Compound	Space group	Case	Method	Remark	ω_max(Γ) [1/cm]
rhombohedral ordered Ba0.5Ca0.5SeO3	R-3	-	r2SCAN meta-GGA	without LO-TO splitting	797
monoclinic As2 Bi3 La6 Sb1	C2/m	at p = 6 GPa	PET-MAD-S 1.6 (machine-learned potential)	without LO-TO splitting	163
Sr2Cr3As2O2	I-4m2	at 8 GPa	DFT (PBEsol)	without LO-TO splitting	540
tetragonal As1 Ga1 In2 Sb2	P-4m2	at p = 2 GPa	PET-MAD-S 1.6 (machine-learned potential)	without LO-TO splitting	230
Ca2SrBr6	P-62m	-	DFT (PBEsol)	without LO-TO splitting	175
CsBr2	C2/m	on the lattice of FrBr2	HSE06 hybrid DFT	without LO-TO splitting	246
MgLaMn2Al	I-4m2	-	PET-OMat-S (machine-learned potential)	doubtful: it relaxed to a cell whose proportions differ from the given one's by over 8%; without LO-TO splitting	276
Na2In3Br5	C2/m	-	r2SCAN meta-GGA	without LO-TO splitting	168